crystal & space group & system & functional & remark & result \\
\hline
β-Si3N4(0001) with 6.0 OH and 6.0 NH per nm² & - & HfCl4 adsorbed on a full inhibitor layer of bis(dimethylamino)dimethylsilane (bound by SiMe2(NMe2)2 + H* → SiC4H12N* + C2H7N; 2.0 per nm²), 1.50 nm² cell, gas at 10 Pa & transition-state theory on rev-vdW-DF2//r2SCAN+rVV10 & not checked against measurements; the slab has a lower form; with estimated vibrations & log10(equilibrium coverage) of the molecularly adsorbed species at 250 °C, as a fraction of sites and with reactions neglected -7.6 \\
amorphous In-Zn oxide (In:Zn = 1:2) & - & O atom (bonded to 1 In and 2 Zn at 1.94 to 2.03 Å), defect-free, quenched sample 1 & LAK on r2SCAN geometries & such values missed their lab check; a learned potential made the glass & ¹⁷O quadrupole coupling C_Q (eQV_zz/h) 3.41 MHz \\
Si on W's site in free-standing monolayer 2H-WS2 & - & - & HSE06 & such values missed their lab check & (0/−) CTL above the VBM 1.28 eV; (0/−) CTL below the CBM 1.08 eV; (0/-1) transition level referenced to vacuum -4.83 eV; (−/2−) CTL above the VBM 2.07 eV; (−/2−) CTL below the CBM 0.29 eV; (-1/-2) transition level referenced to vacuum -4.04 eV \\
gas-phase dissociation LaMeCl2⁻ → LaCl2⁻ + CH3 & - & - & ωB97M-V//ωB97X-D3(BJ) & not checked against measurements & fragmentation energy at 0 K 2.66 eV \\
underdense amorphous InGaZnO$_4$ of density 4.75 g/cm³ & - & O atom (bonded to 2 Ga and 1 Zn; 2.89 Å from the defect) at an O vacancy holding one H (charge -1; as H on metal; the missing O was bonded to 1 In, 2 Ga and 1 Zn; nearest metals Ga at 1.9 Å, Ga at 2.2 Å, In at 2.3 Å, Ga at 2.9 Å and Zn at 3.0 Å) & r2SCAN & not checked against measurements; a learned potential made the glass; metals trap two of the electrons, and in HSE06 such forms are almost never as stable as charge +1; without the cell's charged background, about 0.2 eV higher per unit of positive charge; with the core hole its sign may differ & initial-state contribution to the O 1s binding energy shift from the average over O atoms in the defect-free film 0.14 eV; O 1s binding energy shift in the initial-state approximation, relative to the same atom without the defect -0.17 eV \\
CaO in the rock-salt structure & - & stress-free, space group Fm-3m, pseudocubic axes a ≤ b ≤ c & r2SCAN+rVV10 & - & cell length a 4.777 Å; b 4.777 Å; c-axis lattice constant 4.777 Å; volume per formula unit 27.25 Å³ \\
an extra Ru atom in hydrogenated amorphous silicon carbide (SiC:H) with 42% H & - & charge +1, Fermi level at mid-gap, mean over cells' lowest sites & DD-PBE0 on r2SCAN geometries & not checked against measurements; the glass is a bond-switching model & solution energy with a gas-phase Ru atom as reference -3.11 eV \\
Zn(iPr)2 adsorbed on bare Cu(111) & - & coverage 0.67 per nm², reacted: split into ZnC3H7 (on Cu) and C3H7 (on Cu), 1 Zn-C bond opened & r2SCAN+rVV10 & this method missed its lab check; other products may be lower & ΔE$_{ads}$, reactive, from the gas phase (exothermic < 0) -1.61 eV \\
Al in place of one Ti atom 4.0 Å below the Al-terminated Al3Ti(110) surface & - & - & rev-vdW-DF2 & this method missed its lab check on pure metals & formation energy of substitutional Al on the Ti site (referenced to the elemental solids) 1.65 eV \\
gas-phase electron-impact dissociative ionization AcOH + e⁻ → H⁺ + CH$_2$C(O)OH + 2e⁻ & - & parent molecule: acetic acid & ωB97M-V//ωB97X-D3(BJ) & - & 0 K thermochemical threshold energy 17.64 eV \\
Sc_Al substitutional defect at the Σ3 (112)[1$\bar{1}$0] symmetric tilt GB in Al$_3$Sc (L1_2) & - & substituting for Al on the boundary plane, one antisite atom per 1.64 nm² & r2SCAN & not checked against measurements & energy of the segregated solute minus that of the solute on a substitutional site in bulk Al$_3$Sc -1.89 eV \\
diamond cubic Si & Fd$\bar{3}$m & nearest-neighbor C$_{Si}$–N$_{i}$ pair, charge 0, spin 1/2, about C1 symmetry, nucleus: N with 3 Si at 1.73 to 1.79 Å, part of the defect, 1.73 Å from the atom with the most spin & PBEsol on HSE06 geometries & - & isotropic ¹⁴N hfcc 4.25 MHz; ¹⁴N anisotropic hyperfine constant b (A∥ = a + 2b) 0.61 MHz; C$_Q$(¹⁴N) -2.21 MHz; spin density integrated over the atom's Voronoi cell 0.015 electrons \\
Pt(111)/w-Al$_{0.86}$Sc$_{0.14}$N(0001)/Pt(111) capacitor in short circuit & - & 8 cation planes thick, ordered alloy with zigzag chains of the rarer cation, fcc Pt strained to fit the film, abrupt single-domain model, at the interface that the polarization points away from & r2SCAN+rVV10 & not checked against measurements & vertical distance between the outermost film cations and the electrode's surface plane 2.60 Å; buckling of the first electrode layer 0.44 Å; net Bader charge on the half of the electrode adjacent to the interface 0.97 e/nm²; mean QTAIM charge of the outermost N atoms in the film -1.89 e; z(outermost N) − z(outermost cations) in the film (z pointing outward) 0.53 Å \\
Mg-Sn co-doped wurtzite AlN with 4.17% Mg and 4.17% Sn on the cation sites & - & σ = 0, Al$_{44}$Mg$_2$Sn$_2$N$_{48}$ SQS (one configuration), homogeneous P reversal, wurtzite → h-BN-like → inverted wurtzite & r2SCAN+rVV10 & - & average relative displacement of anions and cations on polarization reversal 1.184 Å; path-averaged effective charge of an anion -2.97 e \\
methylated amorphous SiO2 (a model of SiOCH), with 2.8 Si-CH3 and 1.4 OH per nm² & - & H2 adsorbed on a full inhibitor layer of acetic acid (bound by AcOH + OH* → C2H3O2* + H2O; 0.7 per nm²), 1.45 nm² cell & optB88-vdW//r2SCAN+rVV10 & r2SCAN+rVV10 missed its lab check on layers' densities and losses; one patch of a glass that a learned potential made; the slab may have a lower form & molecular E$_{ads}$, negative for exothermic adsorption -0.11 eV \\
gaseous CHClI2⁻ & - & doublet, in loosely held pieces, anion of: chlorodiiodomethane & ωB97X-D3(BJ) & - & net Hirshfeld spin population at the H site 0.04; net Hirshfeld spin population at the Cl site 0.16; lowest spin population on an individual iodine atom from Hirshfeld analysis 0.00; highest Hirshfeld spin population among the iodine atoms 0.13 \\